DFT results

| compound | space group | system | theory | remark | result |
|---|---|---|---|---|---|
| SrTe3 | P-421m | (100) surface, 11.6 Å film | HISS | - | calculated band gap E_g 1.6 eV |
| Rh₆Sn₆SbS₅ | P1 | far configuration | r2SCAN+rVV10 | doubtful | pair interaction energy (negative = attractive) -0.175 eV |
| OsAl | Pm-3m | (110) surface, 10.6 Å film | HSEsol | - | electronic DOS in a window of about ±0.2 eV centered on the Fermi energy 0.681 states/eV per atom |
| Sc₂Ir₆B | Fm3̄m | - | HSE12s | - | calculated band gap E_g 0.0 eV |
| MgYAu₂ | P6₃/mmc | Ag replacing Mg, 1/8 substitution | PBEsol | - | electronic DOS in a window of about ±0.4 eV centered on the Fermi energy 0.527 states/eV per atom |
| ordered Cs₁.₅Rb₁.₅Bi (112̄0) | P3m1 | 9.7 Å thick film | PBEsol | - | surface energy per unit area 0.2 J/m2 |
| SrPtPdO₆ (112̄0) | P312 | 7.8 Å thick film | PBEsol | - | workfunction 6.3 eV |
| Pb6Cd2TeSSe6 | I4mm | - | HSE06 | - | calculated band gap E_g 0.3 eV |
| Ti₄Co₃ | R3̄ | neutral Ti monovacancy (next to 8 Ti), 28-atom simulation cell | r2SCAN | - | electronic DOS in a window of about ±0.4 eV centered on the Fermi energy 0.742 states/eV per atom; spin polarization P close to the Fermi level 40.72 %; M_tot per cell 10.42 Bohr magnetons; maximum local spin moment 1.374 Bohr magnetons |
| In₂GaN₃ | R3 | neutral Ga monovacancy (site 1 of 2), 24-atom simulation cell, with respect to the elemental phases | vdW-DF-cx | doubtful: it includes the strain energy of another functional's geometry | ΔE_f 7.6 eV |
| Ta₃GaN | Cmcm | - | PET-OMat-S (machine-learned potential) | - | mean atomic volume 15 Å³ per atom |
| CrMo₅Ge₂ | P4̄m2 | - | SevenNet-l3i5 (machine-learned potential) | - | formation energy from the elements -0.2 eV per atom |